Simulation summary

| Formula | Case | Theory | Shortest Cl–Zr separation, defect charge +1 [Å] | Δr(Cl) from the lattice site, q = +1 [Å] | Shortest Cl–Zr separation, defect charge 0 [Å] | Δr(Cl) from the lattice site, q = 0 [Å] | Shortest Cl–Zr separation, defect charge -1 [Å] | Δr(Cl) from the lattice site, q = -1 [Å] |
|---|---|---|---|---|---|---|---|---|
| monoclinic O₂Zr | chlorine incorporated on the oxygen sublattice, substitutional on Wyckoff letter e (multiplicity 4), CN(Zr) = 3, CN(O) = 1, overall mean neighbour distance 2.21 Å | DD-RSH-CAM | 2.43 | 0.68 | 2.40 | 0.85 | 2.41 | 1.01 |